Simulation summary

monoclinic gallium aluminum nitride (GaAl₂N₃) (Cm), Cm configuration, 39% heteroatomic pairs
functional: PET-OMat-S (machine-learned potential)
volume: 11.0 Å³/atom

tetragonal copper indium silicide (CuInSi) (I4mm)
functional: r2SCAN+rVV10
remark: doubtful: it includes the strain energy of another functional's geometry
enthalpy of formation: 0.32 eV atom⁻¹

CuPt-ordered In₀.₅Ga₀.₅As
functional: PBEsol
remark: without LO-TO splitting
highest phonon wavenumber at q = 0 (without LO–TO splitting): 246 cm-1

monoclinic hafnium tin sulfide (HfSnS₄) (C2/m)
functional: PBE+D3(BJ)
enthalpy of formation: -1.05 eV atom⁻¹